Mg2Pt5Cu in I4/mmm by PET-OMAD-S (machine-learned potential) -> bulk modulus 175 GPa
HgZn3S2Se2 in Pmm2 by BEEF-vdW -> bulk modulus 55 GPa
Cu2Co2NiTa in Imm2 by MACE-MPA-0 (machine-learned potential) -> bulk modulus 216 GPa
BiIn2Al2AsSb2 in Fmm2 by PBEsol -> bulk modulus 49 GPa
Hg2Zn2SeS3 in C2 by PET-OMAD-S (machine-learned potential) -> bulk modulus 64 GPa
Na3Sr3Zn3Bi2As in Imm2 by PET-OMat-S (machine-learned potential) -> bulk modulus 27 GPa
NiFeZrSi2 in I-4m2 by HSE06 -> bulk modulus 197 GPa
ordered In0.5Ga1.5Te5 in Cm by PET-MAD-S 1.6+D3(BJ) (machine-learned potential) -> bulk modulus 18 GPa
HfSc2MgO6 in R3 by MACE-MPA-0 (machine-learned potential) -> bulk modulus 153 GPa
NbTaHfC3 in P3m1 by PBEsol -> bulk modulus 303 GPa
In2B2As3Sb in Cm by PBEsol -> bulk modulus 65 GPa
Ag2MgSiSe4 in Pmn2_1 by PET-MAD-S 1.6 (machine-learned potential) -> bulk modulus 47 GPa